First-principles data

* amorphous InGaZnO4 quenched at 3 K/ps, O atom (neighbours Ga at 1.93 Å (which has 4 O), Ga at 1.98 Å (5 O), Zn at 2.06 Å (4 O), In at 2.33 Å (6 O); 2.44 Å from the defect) at an O vacancy (charge 0; the missing O was bonded to 1 In, 1 Ga and 2 Zn; nearest metals Zn at 1.4 Å, Zn at 1.7 Å, In at 2.3 Å, Ga at 2.7 Å and Ga at 3.1 Å): LAK ΔSCF on r²SCAN geometries (remark: not checked against measurements; a learned potential made the glass; includes a lasting rearrangement of the glass) O 1s chemical shift in binding energy, referenced to the average of all O sites in the defect-free film 0.54 eV
* YB4 [P4/mbm, #127], r2SCAN-optimized geometry: r²SCAN+SOC + Boltzmann transport with a constant mean free path (remark: not checked against measurements) transverse Lorentz-force magnetoresistance Δρ/ρ (mean over three axes, B × MFP = 100 T nm) 4.4 %, transverse Lorentz-force magnetoresistance Δρ/ρ (mean over three axes, B × MFP = 1000 T nm) 110 %, ordinary (orbital) longitudinal magnetoresistance averaged over three axes at a field–mean-free-path product of 100 T nm 1.7 %, ordinary (orbital) longitudinal magnetoresistance averaged over three axes at a field–mean-free-path product of 1000 T nm 23 %
* HfO2-on-SiO2 dielectric stack on the (001) surface of silicon, O atom (bonded to 1 Si at 1.64 Å and 1 As at 1.83 Å with an angle of 147°; bonded to the added As; at the Si/SiO2 interface at the channel's upper face) at a Si dangling bond (backed by two Si and one O) with As in place of the Si (charge 0; 0.5 Å into the Si from the Si/SiO2 interface at the channel's upper face) in a stack: PBEsol ΔSCF on HSE06 geometries (remark: atoms' shifts narrowly missed their lab check; one small model of the interface) O 1s CLS vs. the average BE in the interior of the defect-free a-SiO2 layer atop the channel -1.49 eV, initial-state part of the O 1s shift (relative to the mean line inside the amorphous SiO2 on the channel's upper face without the defect) -0.03 eV, final-state (screening) part of the O 1s shift (relative to the mean line inside the amorphous SiO2 on the channel's upper face without the defect) -1.46 eV
* SrPdGe3 [I4mm, #107], r2SCAN-optimized geometry: r²SCAN+SOC + Boltzmann transport with a constant relaxation time (remark: the same calculation in r2SCAN missed its lab check on Hall coefficients for a constant mean free path; a component's sign depends on the scattering that is assumed) ordinary Hall coefficient R0 at 295 K in a weak field parallel to a (negative for electron-like carriers) 2.01 ×10⁻¹⁰ m³/C, low-field ordinary Hall coefficient RH at 295 K for B ∥ c 3.36 ×10⁻¹⁰ m³/C, orientationally averaged weak-field ordinary Hall coefficient at 295 K 2.46 ×10⁻¹⁰ m³/C
* Cu [Fm-3m], S-S pair (S on Cu's site), 108-site supercell, 3.58 Å apart, on lattice sites 3.57 Å apart, sharing 4 host neighbours: r²SCAN change in relaxation volume upon pair formation -0.1 Å³, maximum displacement d_max of the host atoms 0.08 angstrom, net Bader charge of sulfur -0.77 e, nearest S–Cu separation 2.56 angstrom, distance of the sulfur atom from its nominal lattice position 0.00 angstrom
* interface between NaCl-type ZrN(001) and fcc Ir(111), listed bottom to top, common cell with 3:5 surface unit cells, peak strain 1.3%, successive crystals' close-packed directions rotated 14°: RPBE (remark: the same calculation in r2SCAN missed its lab check; an idealized interface) Ir-on-ZrN work of adhesion 2.25 J/m²
* Ru(CH2CHCHCH2) adsorbed on Ru(10-11): rev-vdW-DF2 net charge of the adsorbed species by Bader analysis -0.23 e, ΔΦ upon adsorption (1 adsorbate per 0.93 nm²) -0.88 eV, highest harmonic vibrational frequency of the adsorbate 3058 cm-1
* cation-codoped polar orthorhombic Hf0.5Zr0.5O2 containing Lu (12.5% of cation sites) and Ta (12.5% of cation sites), σ = 0, Hf12Zr12Lu4Ta4O64 SQS (one configuration), homogeneous P reversal through P4_2/nmc: r²SCAN (remark: not checked against measurements) polarization switching barrier 49.6 meV per formula unit, energy of the switched state relative to the initial state, with the dopant sites unchanged -2.4 meV per formula unit, spontaneous polarization Ps (half the switched charge along c) 51.5 μC cm⁻²
* amorphous InGaZnO_x (In/Ga/Zn molar ratio 2/2/1), Zn atom (neighbours O at 1.95, 1.98, 2.02 and 2.10 Å; nearest metal Ga at 2.97 Å; 3.84 Å from the defect) at interstitial H (charge +1; as a hydroxyl; nearest metals Ga at 2.4 Å, In at 2.5 Å, Ga at 2.5 Å, Zn at 2.6 Å and Ga at 2.9 Å): HSE06 ΔSCF on r²SCAN geometries (remark: not checked against measurements; a learned potential made the glass; without the cell's charged background, about 0.2 eV higher per unit of positive charge) Zn 2p chemical shift in binding energy, referenced to the average of all Zn sites in the defect-free film 0.72 eV
* clean MgO(100), In atom (bonded to 3 C, and to O of the surface) of intact adsorbed InMe3, surface coverage 0.71 nm⁻²: r²SCAN ΔSCF on r²SCAN+rVV10 geometries (remark: its lab check passed, but had no case like this; its calibration, in a metal, may not carry over) In 3d5/2 XPS peak position on a binding-energy scale zeroed at the adsorbate-free surface's vacuum level and calibrated with one measured line 448.48 eV
* bare tungsten(110), reaction HfCp(NMe2)3 → C11H22HfN3* + H* (by C-H scission; HfCp(NMe2)3 = (cyclopentadienyl)tris(dimethylamido)hafnium) at a full inhibitor layer of aniline (bound by aniline → C6H6N* + ½ H2; 2.0 per nm²), 1.48 nm² supercell: r²SCAN+rVV10 transition-state C–H distance (reacting atoms) 1.43 angstrom, transition-state H–W distance (reacting atoms) 1.85 angstrom, transition-state C–W distance (reacting atoms) 2.33 angstrom
* appearance of H⁺ from gaseous TaH2Cl2 under electron impact (co-products: TaHCl2 + 2 e⁻): CCSD(T)//ωB97X-D3(BJ) (remark: not checked against measurements) thermochemical threshold at 0 K 16.57 eV
* TiSi2 [Fddd], free-standing 0.64 nm thick (001) film, with a the shortest axis and c the longest, 3 atomic layers, with 5.1 O atoms/nm² adsorbed in an ordered layer on the top face, 300 K, current along [1-10]: r²SCAN (remark: not checked against measurements) width-normalised Sharvin conductance GSh/W 2.55 G₀/nm, ballistic conductance per unit area 0.309 ×10¹⁵ S/m², bulk-normalized ballistic conductance per area 0.497, ratio of electrical conductivity to that of the bulk for a common constant relaxation time 0.199, ballistic conductance normalised by that of the bare film for the same transport direction 0.623
* one titanium atom on free-standing monolayer 1H-MoS2 with oxygen in place of one sulfur of the upper face: HSE06+rVV10 on r²SCAN+rVV10 geometries (remark: not checked against measurements; assumes that the spin changes freely) crossing barrier from the upper face to the lower face, with the landed adatom as initial state 2.29 eV, bottom-to-top penetration barrier (Eb) from the as-landed adsorbed state 1.22 eV
* NbN [P-6m2, #187], bound H–vacancy pair, with the vacancy on the Nb site,, H adjacent to 2 Nb and 4 N: r²SCAN net Bader charge of hydrogen -0.34 e, QTAIM atomic basin volume of H 4.6 Å³
* amorphous InGaZnO_x (In/Ga/Zn molar ratio 1/3/6), O atom (bonded to 1 Ga and 2 Zn; 2.82 Å from the defect) at an O vacancy (charge +2; the missing O was bonded to 1 Ga and 3 Zn; nearest metals Zn at 2.1 Å, Zn at 2.4 Å, Ga at 2.5 Å, Ga at 2.9 Å and Zn at 3.2 Å): HSE06 on r²SCAN geometries (remark: such values missed their lab check; a learned potential made the glass; the structure isn't a minimum in HSE06; includes a lasting rearrangement of the glass) ¹⁷O C_Q 6.01 MHz
* gas-phase reaction HfCl3(StBu) → HfCl3(SH) + Me2C=CH2: transition-state theory on ωB97M(2)//PBE0-D3(BJ) (remark: not checked against measurements) lg(k∞/s⁻¹) at T = 200 °C -4.9, lg(k∞/s⁻¹) at T = 300 °C -1.5, lg(k∞/s⁻¹) at T = 400 °C 0.8
* gas-phase TaCl5 + SiCl3 abstraction product complex before separation into TaCl4 and SiCl4, doublet state: PW6B95-D3(BJ)//ωB97X-D3(BJ) (remark: not checked against measurements; strong spin-orbit coupling is left out) enthalpy minus the summed enthalpies of the isolated reactants, all at 298 K -88.4 kJ mol⁻¹
* clean (110) surface of molybdenum, adsorbed product of the step AlMe2* → AlMe* + Me* (earlier: AlMe3 monomer dissociates at its bond to Me), surface coverage 0.89 nm⁻²: r²SCAN on r²SCAN+rVV10 geometries (remark: the product may have lower forms) work function after adsorption 4.15 eV
* W(OH)_ads → WO_ads + H_ads on silicon-terminated tetragonal WSi2(112): rev-vdW-DF2 (remark: this method puts whole depositions too far uphill) ΔE of reaction with adsorbates at infinite separation -0.45 eV
* clean AlN(0001) 2x2, Al adatom model, reaction GaCH3(g) → GaCH3* (adsorption of a growth species), 1.00 nm² surface cell: ωB97M-V//r²SCAN+rVV10 (remark: not checked against measurements; includes a rearrangement of the surface) E_ads (negative for exothermic adsorption) -2.63 eV
* Al(dmap)Cl adsorbed on Al-terminated θ-CuAl2(001), dmap: 1-dimethylamino-2-propoxide: rev-vdW-DF2 d_max(C-N) within the adsorbate 1.49 angstrom, adsorbate Al–Cl bond length 2.19 angstrom
* octafluorocyclobutane adsorbed on 4H-SiC(0001), with one OH on each top Si atom, undissociated, 1.02 molecules/nm²: HSE06-D3//r²SCAN+rVV10 (remark: not checked against measurements; an idealized termination) adsorption energy (negative if bound) -0.26 eV
* bare Pt(111), reaction MoO2Cl2 → MoO2Cl* + Cl* at a full inhibitor layer of trimethoxy(propyl)silane (bound by Si(nPr)(OMe)3 → SiC6H15O3* + ½ H2; 1.8 per nm²), less one molecule per cell,, 1.67 nm² cell, gas at 10 Pa: transition-state theory on optB88-vdW//r²SCAN+rVV10 (remark: not checked against measurements; an unconfirmed saddle; with estimated vibrations) base-10 logarithm of the reverse rate coefficient in s⁻¹ at 400 °C 11.6, log10(r_fwd / s⁻¹) per site at 400 °C, reverse reaction neglected 4.2
* a 3-atom Ti cluster on bare GaAs(110), lowest form found, including any reaction with the surface: r²SCAN+rVV10 (remark: this method missed its lab check; an atom lies within the surface; it reacts with the surface, and a lower structure may well be missing) island binding energy per atom with respect to well-separated adatoms (> 0 if bound) 0.74 eV, energy per metal atom referenced to the bulk phase of the metal 0.44 eV, cohesive energy per atom of the adsorbed cluster, including its bonding to the surface, vs. free atoms (positive = bound) 4.43 eV
* the gas-phase reaction Mn(Me-amd)2 + H2O → Mn(OH)(Me-amd) + HMe-amd, Me-amd: N,N'-dimethylacetamidinato: ωB97M(2)//PBE0-D3(BJ) (remark: not checked against measurements) ΔrH(298 K) 44.3 kJ mol⁻¹
* the gas-phase dissociative electron attachment e⁻ + Rh(PF3) → Rh⁻ + PF3: PBE0-D3(BJ)//ωB97X-D3(BJ) (remark: not checked against measurements; an atom's spin-orbit lowering may be too small) thermochemical threshold at 0 K 1.25 eV
* isolated neutral Mg–Hf diatomic system, lowest electronic state found, head-on collision, vs. center-of-mass energy: scalar-relativistic ωB97M-V (remark: not checked against measurements) apsis of the collision at 300 eV 0.756 angstrom, apsis of the collision at 1000 eV 0.536 angstrom, apsis of the collision at 3000 eV 0.3694 angstrom
* yttrium-doped wurtzite Ga0.75Sc0.25N (16.7% of cation sites), zero stress, single Ga28Sc12Y8N48 SQS, monodomain state: r²SCAN+rVV10 (remark: this method missed its lab check) piezoelectric tensor component d33 24.3 pm/V, piezoelectric tensor component d31 -9.3 pm/V, piezoelectric tensor component d15 -4.0 pm/V, effective piezoelectric coefficient d33,f of a clamped film along c 12.22 pm/V
* Ruddlesden-Popper-type Sr3Ti2O7, (001)-oriented film under 0% biaxial strain, space group I4/mmm, axes of the ideal Ruddlesden-Popper cell with a ≤ b: PBEsol (remark: the same calculation in r2SCAN+rVV10 missed its lab check; r2SCAN+rVV10 missed a lab check of how strain shifts anatase's soft mode) soft-mode wavenumber along a 87 cm-1, polar soft-mode frequency ωSM along b 87 cm-1, soft-mode frequency (E ∥ c) 190 cm-1, relative contribution of the soft mode to the lattice dielectric constant along a 0.30, b-axis soft-mode contribution normalized to the b-axis ionic dielectric constant 0.30, fraction of the c-axis ionic permittivity due to the soft mode 0.34
* amorphous Al2O3 surface with 7.2 OH groups per nm², band of the O-H stretch of hydrogen-bonded OH bonded to two Al (one mode per cell), cell area 1.1 nm²: r²SCAN+rVV10 (remark: not checked against measurements; one small patch, and a learned potential made the glass) out-of-plane IR intensity per cell 51 km/mol
* nitrided SiO2 on Si(001), Si atom (bonded to 3 O at 1.60 to 1.63 Å and 1 Se at 2.22 Å; bonded to the added Se; 2.2 Å into the amorphous SiO2 from the interface) at an N dangling bond (backed by two Si) with Se in place of the N (charge 0; 2.1 Å into the amorphous SiO2 from the interface) in a stack: HSE06 (remark: one small model of the interface) silicon partial atomic charge (IAO scheme, ground state) 1.57 e